Calculated properties

Ba2VS2Se2 (I4/mmm)
functional: PBEsol+SOC
net magnetic moment: 0.13 μB per atom

Fe4Ir (I4/m), +3% uniaxial deformation along [110]
functional: hybrid DFT (HSE06)
net magnetic moment: 2.61 μB per atom